formula, space group, system, method, remark, result
TiVGeSi3, "C2, no. 5", "(100) face, film 4.1 angstroms in thickness", DFT-PBE, doubtful: it includes the strain energy of another functional's geometry, surface energy 1.58 J/m2
CoI2, "P-3m1, no. 164", "free-standing 2D crystal, number of layers: 4", rev-vdW-DF2, -, work function 4.80 eV
RhAl, -, "slab cut parallel to the (110) plane, roughly 8 Å in thickness, outermost Al sites occupied by Fe", PW91, -, density of states within about 0.2 eV of the Fermi level 0.661 states/eV per atom; spin polarisation near the Fermi level -23.05 %; largest spin moment on one atom 3.218 μB
Zn4SSe2Te, "P3m1, no. 156", "(11-20) face, film 4.0 angstroms in thickness", DFT-PBEsol, -, surface energy 0.27 J/m2